formula, case, method, remark, result
"transfer of C₂H₅ from adsorbed W(C₂H₅) to the W(110) surface, leaving a W adatom", -, r2SCAN+rVV10//rev-vdW-DF2, the same calculation in rev-vdW-DF2 missed its lab check, "forward barrier Ea,fwd, referenced to the adsorbed reactant 0.40 eV"
Mn at the Cu(111)/α-quartz SiO₂(0001) coincidence interface with O-terminated SiO₂, "lowest-energy interstitial site, 1 solute per 0.66 nm², 4:1 surface-cell coincidence, twist 0°, SiO₂ strain 2.8% and 2.8%", r2SCAN, "not checked against measurements; an idealized interface, with no sites tried inside the SiO2", energy of the segregated solute minus that of the solute on a substitutional site in bulk Cu -0.62 eV
"amorphous quaternary In-Ga-Zn-O oxide, In:Ga:Zn = 2:1:1 by atom count", -, r2SCAN, a learned potential made the glass, mean bond length between In and O 2.180 Å; mean bond length between Ga and O 1.893 Å; mean bond length between Zn and O 2.011 Å; mean first-shell coordination number of In 5.49; mean first-shell coordination number of Ga 4.33; mean first-shell coordination number of Zn 4.19
isolated neutral P–Cd atom pair, "lowest electronic state found, unrestricted calculation", scalar-relativistic ωB97M-V, unlike r2SCAN's, N↑ − N↓ at 2.2 Å separation 1
diffusion of the Al self-interstitial along the Σ7 (321)[-111] symmetric tilt grain boundary in CsCl-type RuAl, -, PBEsol, not checked against measurements, barrier height for diffusive migration along [1̄11] 1.01 eV
(021) twin boundary in monoclinic ZrO₂, -, HSE06, "from thin grains and few k-points, so it can be tenths of an eV off; the two grains' band edges are offset, which narrows the gap; a lower structure may exist; may depend on the cell's size", computed bandgap 5.34 eV; highest occupied state energy referenced to the bulk valence-band maximum -0.11 eV; lowest unoccupied level relative to the bulk CBM -0.02 eV
interstitial H in amorphous In-Ga-O with an In/Ga atomic ratio of 1/5, "q = +1, O–H group with O–Ga = 1.89, 1.90 Å and H···O = 1.58 Å to the next O", r2SCAN, a learned potential made the glass; this method's wavenumbers just missed their lab check, calculated harmonic O-H stretch frequency 2714 cm-1; O–H bond length 1.018 Å; Bader charge on H 0.65 e
amorphous HfO2 with 6.7 OH per nm², "reaction MoO2Cl2 → MoO2Cl* + Cl* at a full inhibitor layer of aniline (bound by aniline + OH* → C6H6N* + H2O; 4.2 per nm²), 1.19 nm² cell", r2SCAN+rVV10, an unconfirmed saddle; one patch of a glass that a learned potential made, transition-state Bader charge of the reacting Hf atom 2.62 e; transition-state Bader charge of the reacting O atom -1.30 e; transition-state Bader charge of the reacting Mo atom 2.48 e; transition-state Bader charge of the reacting Cl atom -0.60 e